Calculated properties

| Crystal | Symmetry | Case | Theory | Remark | Result |
|---|---|---|---|---|---|
| amorphous HfO2 with 6.7×10¹⁴ OH/cm² | - | reaction O-H* + Ru(EtCp)2 → O-Ru(EtCp)* + EtCpH (Ru(EtCp)2 = bis(ethylcyclopentadienyl)ruthenium) at a full inhibitor layer of acetylacetone (enol) (bound by Hacac + OH* → C5H7O2* + H2O; 3.3 per nm²), 1.19 nm² surface unit cell, gas-phase pressure of 10 Pa | transition-state theory on r2SCAN+rVV10 | not checked against measurements; a surface atom is drawn up, over an unknown barrier; one patch of a glass that a learned potential made; with estimated vibrations | −k_B d ln k_des/d(1/T) of the gaseous product at 250 °C 0.77 eV; base-10 logarithm of the Arrhenius A factor for release of the gaseous product from the surface, in s⁻¹, at 250 °C 18.7; log10(k_des/s⁻¹) of the gaseous product at 250 °C 11.3 |
| the aqueous oxidation of the Si-Si bond of SiH2-Si on an edge of a ten-atom cage cut from silicon and capped with H, as on a (100) face (a cluster model of silicon) by HO2⁻ | - | 3 further explicit waters, etchant at 1 mol/L, multistep oxidation | ωB97M-V/SMD//B3LYP-D4 | this method missed its lab check | largest free energy barrier at 25 °C measured from the reactants or any preceding minimum 45.0 kJ/mol; log10 of the pseudo-first-order Eyring rate constant per bond in s⁻¹ at 25 °C and 1 mol/L etchant 4.9; base-10 logarithm of the second-order rate constant per bond in L/(mol·s) from the Eyring equation at 25 °C and infinite dilution 4.9 |
| SiF3CH3* dissociation to SiF2CH3* + F* over the Ru/Si-terminated CsCl-type RuSi(110) slab | - | - | optB88-vdW//rev-vdW-DF2 | not checked against measurements | ΔE_r (each adsorbed species calculated separately) -0.08 eV |
| clean (100) surface of silicon with p(2×2) ordering of buckled dimers | - | surface Si atom (bonded to 3 Si, and to C of the adsorbate; 0.3 Å below the adsorbate-free surface's top heavy atom) beside reacted acetylacetone (enol) (split into C5H7O (on Si) and OH (on Si)), adsorbed at an areal density of 0.85/nm² | PBEsol ΔSCF on r2SCAN+rVV10 geometries | other products may be lower | Si 2p3/2 XPS binding energy referred to the vacuum level of the surface before adsorption and calibrated to a single measured peak 104.65 eV; Si 2p3/2 BE shift from the substrate signal 0.31 eV |
| wurtzite AlN with Zn on 16.7% of the cation sites and Hf on 16.7% of the cation sites | - | (0001) film at -1% biaxial strain, one quasi-random Al32Zn8Hf8N48 cell, single domain | r2SCAN+rVV10 | this method missed its lab check | piezoelectric strain coefficient d33,f of a clamped thin film, normal to the film plane 6.41 pm/V |
| copper (Cu) | No. 225 | constant hydrostatic P = 4 GPa, tension ∥ [100], other σ_ij relaxed, σ and ε referenced to the state under P alone | DFT (PBEsol) | past the first instability in r2SCAN | true stress at 10% elongation 12.0 GPa; true stress at 12.5% elongation 15.3 GPa; true stress at 15% elongation 18.5 GPa; true stress at 17.5% elongation 21.5 GPa; true stress at 20% elongation 24.2 GPa; true stress at 22.5% elongation 26.6 GPa |
| Ru(acac)2(CO)2 adsorbed on Ru(0001) precovered with 3.8 NH per nm² | - | 1.59 nm² cell, acac: acetylacetonate | rev-vdW-DF2 | - | shortest bond from adsorbate Ru to surface Ru 2.96 Å; d(C_ads–Ru_surf), shortest 2.06 Å; d(O_ads–Ru_surf), shortest 2.10 Å; d_max(C-C) within the adsorbate 1.52 Å; length of the longest Ru-O bond within the adsorbed species 2.18 Å; length of the longest C-O bond within the adsorbed species 1.41 Å |
| OH* dissociation to H* and O* on the Si-terminated (112) surface of tetragonal MoSi2 | - | - | harmonic transition-state theory on optB88-vdW//rev-vdW-DF2 | the same calculation in rev-vdW-DF2 missed its lab check on barriers; the surface itself rearranges | log10 of the forward rate constant in s⁻¹ at 200 °C -1.9; log10 of the forward rate constant in s⁻¹ at 300 °C 0.6; log10 of the forward rate constant in s⁻¹ at 400 °C 2.3; base-10 logarithm of the per-site reverse rate constant in s⁻¹ at 300 °C and unit coverages -0.8 |
| MeOH adsorbed on β-Si3N4(0001) with 6.0 OH and 6.0 NH per nm² | - | adsorbed as the whole molecule, 0.67 per square nanometre | r2SCAN+rVV10 | the surface is metastable, as it has a lower form | minimum H-bond length, surface O-H···O (H···acceptor distance) 1.72 Å; largest O-H bond length change, adsorbed minus free molecule 0.018 Å; largest C-O bond length change, adsorbed minus free molecule 0.015 Å; largest C-H bond length change, adsorbed minus free molecule -0.004 Å |
| dissociation of adsorbed AlF into adsorbed Al and F on Rh(211) | - | - | harmonic transition-state theory on r2SCAN+rVV10//rev-vdW-DF2 | the same calculation in rev-vdW-DF2 missed its lab check on barriers; the slab's lower magnetic state isn't used | log10 of the forward rate constant in s⁻¹ at 200 °C -6.4; log10 of the forward rate constant in s⁻¹ at 300 °C -3.1; log10 of the forward rate constant in s⁻¹ at 400 °C -0.8; base-10 logarithm of the per-site reverse rate constant in s⁻¹ at 300 °C and unit coverages 8.1; log10 of the reactive uptake coefficient per gas-surface collision at T = 300 °C 0.0 |
| a-InGaZnO (In:Ga:Zn = 1:3:2) | - | Ga atom (bonded to 4 O; 3.56 Å from the defect) at an O vacancy holding one H (charge +1; as H on metal; the missing O was bonded to 1 In, 1 Ga and 1 Zn; nearest metals Zn at 1.8 Å, In at 2.2 Å, Ga at 2.7 Å, Zn at 3.3 Å and Zn at 3.7 Å) | LAK on r2SCAN geometries | such values missed their lab check; a learned potential made the glass | C_Q(⁷¹Ga) 24.7 MHz |
| organosilicate glass (SiCOH) with two methyl groups to three Si (modelled as Si27C18O45H54) | - | reaction Si-O + CH3OH → Si-OCH3 + H-O of one molecule with one Si-O bond, at one 1.62 Å bond picked as typical, with the attacked Si bonded to 4 O, and the leaving O to 2 Si at an angle of 145° to the bond | rev-vdW-DF2 on r2SCAN+rVV10 geometries | the same calculation in r2SCAN+rVV10 missed its lab check on reaction energies; the glass is a bond-switching model | energy of reaction from the separated gas molecule and glass, negative when energetically favored 0.10 eV |
| formation of the Ru(CO)⁻ product ion from gas-phase Ru(CO)(N2)⁻ by N2 loss | - | - | ωB97M-V//ωB97X-D3(BJ) | not checked against measurements; unsure, as CCSD(T) disagrees | energy of dissociation at 0 K 0.90 eV |
| Al/W(100) (bcc) with one Al adatom per cell | - | A = 161 Å² per surface cell | r2SCAN + Boltzmann transport | this method missed its lab check; the bare face reconstructs in this cell | 1 − p, with p the Fuchs specularity parameter (0 for specular reflection) 0.648; surface-scattering contribution to the resistivity–thickness product per surface, thick-film limit 12.61 μΩ cm nm; diffuse-scattering cross-section of a single defect 35.6 Å²; increase in ρt over the clean surface, normalized to 1 defect per nm² 6.93 μΩ cm nm |
| isolated neutral Be–Si diatomic system | - | lowest electronic state found, unrestricted calculation | scalar-relativistic r2SCAN | - | expectation value of the S² operator with the atoms 0.25 Å apart 0.00; expectation value of the S² operator with the atoms 0.3 Å apart 2.01; expectation value of the S² operator with the atoms 0.35 Å apart 2.01; expectation value of the S² operator with the atoms 0.4 Å apart 2.01; expectation value of the S² operator with the atoms 0.45 Å apart 2.01; expectation value of the S² operator with the atoms 0.5 Å apart 2.01 |
| Al_i in a-SiCN:H ([H] = 39 at.%) | - | in charge state +2, E_F = (E_VBM + E_CBM)/2, averaged over the most favourable site per cell | r2SCAN meta-GGA | not checked against measurements; the glass is a bond-switching model; charge or spin leaves the guest in some cells; the glass settled further in some cells | formation energy in the Al-rich limit (bulk Al reference) 2.88 eV; E_sol (ref. free Al atom) -0.71 eV |
| surface reaction TiCl4* + AlCl2* → AlCl3* + TiCl3* on the Al-terminated γ-TiAl(110) surface | - | - | r2SCAN+rVV10//rev-vdW-DF2 | the same calculation in rev-vdW-DF2 missed its lab check; the slab's lower magnetic state isn't used | E_act vs. separately adsorbed reactants 0.39 eV |
| gaseous bis(tert-butylimido)bis(dimethylamido)tungsten (W(NtBu)2(NMe2)2) | - | W atom (bonded to 4 N), isolated molecule | PBEsol ΔSCF on r2SCAN+rVV10 geometries | its lab check passed, but lacked some of these elements; less sure for a transition metal in a compound | W 4f7/2 CLS relative to W coordinated to 6 F in an isolated WF6 molecule -7.31 eV |
| iridium (Ir) | No. 225 | substitutional Os on the Ir site at the 1/2⟨110⟩ 60° dislocation, 1/2⟨110⟩(111) slip system, dislocation line along ⟨110⟩, one defect every 8.1 Å along the dislocation | r2SCAN on PBEsol geometries | this method missed its lab check in other metals | defect–dislocation interaction energy, with attraction counted as positive 0.04 eV |
| the reaction AlH2(CH3)* → AlH2* + CH3* on Al-terminated RuAl(100) | - | - | harmonic transition-state theory on RPBE//rev-vdW-DF2 | - | log10 of the forward rate constant in s⁻¹ at 200 °C -0.2; log10 of the forward rate constant in s⁻¹ at 300 °C 2.0; log10 of the forward rate constant in s⁻¹ at 400 °C 3.6; base-10 logarithm of the per-site reverse rate constant in s⁻¹ at 300 °C and unit coverages 5.0; log10 of the reactive uptake coefficient per gas-surface collision at T = 300 °C -0.2 |
| the aqueous cleavage of the Y-O bond of YCl2(H2O)-OY(OH)2(H2O) (a cluster model of Y2O3) by HCl | - | 3 further explicit waters, etchant at 1 mol/L, its parts already together, a path on which the metal first binds the new group | ωB97M-V/SMD//B3LYP-D4 | this method missed its lab check; includes the metal's uptake of water; the metal may hold too few waters; forms with a further bridge, which can be much lower, were left out | Gibbs free energy of the reactant complex relative to the separated reactants at 25 °C -148.8 kJ/mol; G_rel of the 1st TS (forming Y–Cl bond, 25 °C, zero at separated reactants) -130.7 kJ/mol; free energy of intermediate 1 (bond not yet cleaved, new ligand other than water bound to the metal) at 25 °C with respect to the separated reactants -158.3 kJ/mol; relative Gibbs energy of TS2 (2 H transfers, 25 °C, separated reactants = 0) -95.3 kJ/mol; Gibbs energy of the 2nd intermediate with respect to the infinitely separated reactants at 25 °C (bond retained, new group other than water coordinated to the metal) -96.2 kJ/mol; Gibbs free energy of TS3 (Y-O bond cleavage) relative to the separated reactants at 25 °C -86.6 kJ/mol |
| wurtzite AlN with In on 8.33% of the cation sites and Lu on 8.33% of the cation sites | - | stress-free, one quasi-random Al40In4Lu4N48 cell | HSE06 hybrid DFT | - | c-axis longitudinal speed of sound under open-circuit conditions 8.87 km s⁻¹ |
| Hf0.5Zr0.5O2 (polar orthorhombic, Pca2_1) co-doped with Gd on 6.25% and Ti on 3.12% of cation sites, with charge-compensating vacancies on 1.56% of the O sublattice | - | zero stress, single Zr15Hf14Gd2TiO63 SQS cell, homogeneous polarization switching with polar and spacer layers interchanged | r2SCAN+rVV10 | this method missed its lab check; real films switch at far lower fields | E_c (intrinsic, max. path slope, forward) 8.7 MV/cm; backward intrinsic coercive field (maximum-slope estimate from the switching path) 7.4 MV/cm |
| gas-phase reaction SnCl4(PMe3) → SnCl4 + PMe3 | - | - | a collision-limit estimate on PBE0-D3(BJ) | not checked against measurements | log10 of an upper bound on the high-pressure rate constant in s⁻¹ at 200 °C 7.7; log10 of an upper bound on the high-pressure rate constant in s⁻¹ at 300 °C 9.5; log10 of an upper bound on the high-pressure rate constant in s⁻¹ at 400 °C 10.8 |
| amorphous SiO2 with 4.1×10¹⁴ OH/cm² | - | reaction O-[C8H11O2Si]* + MoCl5 → O-MoCl4* + [C8H11O2Si]Cl at a full inhibitor layer of trimethoxy(phenyl)silane (bound by SiPh(OMe)3 + H* → SiC8H11O2* + CH4O; 2.1 per nm²), surface cell area 1.45 nm² | r2SCAN+rVV10 | not checked against measurements; an unconfirmed saddle; one patch of a glass that a learned potential made; the slab has a lower form | ΔE‡ relative to the separated reactants 1.41 eV; E_a from the adsorbed state 2.09 eV |
| oxygen vacancy, amorphous InGaZnO4, 270 K/ps cooling | - | E_F at CBM, ½O2 as reference state, 168-atom structure no. 2 | HISS | a learned potential made the glass; not checked against measurements; corrected for the glass's own relaxation | E_f + E_m (lowest formation energy, long-range migration barrier), q = +2 4.80 eV |
| bare Co(0001) slab | - | full inhibitor layer of aniline (bound by aniline → C6H6N* + ½ H2), surface cell area 1.47 nm², 2.0 molecules nm⁻² | r2SCAN+rVV10 | - | Φ 3.26 eV |
| structurally rearranged OH-functionalized amorphous Al2O3 surface following OH-to-Br ligand exchange at 0.9 nm⁻² | - | 1.11 nm² supercell | HSE06//r2SCAN+rVV10 | one patch of a glass that a learned potential made | vacuum potential energy step change from the unmodified surface, relative to the deep-slab potential 0.35 eV |
| tantalum disilicide (TaSi2) | No. 180 | F substituting for Si at the (0001) stacking fault, R = 1/6[2-1-10] | PBEsol on r2SCAN geometries | not checked against measurements; a lower structure may be missing | E_seg at the site nearest the fault plane, negative for binding -0.378 eV |
| (Zn, Ge)-codoped w-AlN with Zn on 8.33% and Ge on 8.33% of cation sites | - | no applied stress, one SQS realization with cell contents Al40Zn4Ge4N48, uniformly poled (one domain) | r2SCAN meta-GGA | not checked against measurements | piezoelectric constant e33 1.32 C m⁻²; piezoelectric constant e31 -0.54 C m⁻²; piezoelectric constant e15 -0.31 C m⁻²; substrate-clamped piezoelectric coefficient (e31,f) -0.90 C m⁻² |
| reaction CoCp(CO)2(g) + 3 SiH2Cl2(g) → CoSi2(s) + SiCl2(g) + 5/2 C2H2(g) + 2 CO(g) + H2(g) + 4 HCl(g) | - | - | ωB97M(2) with measured sublimation enthalpies and rev-vdW-DF2's formation energy of the solid | the same calculation in ωB97M-V missed its lab check | reaction enthalpy ΔH at T = 298 K 10.52 eV |
| the gas-phase dissociative electron attachment e⁻ + Rh(CO)(PF3) → Rh(CO) + PF3⁻ | - | - | CCSD(T)//ωB97X-D3(BJ) | not checked against measurements; some of this molecule's thresholds have a large triples correction | reaction threshold energy from thermochemistry at 0 K 2.02 eV |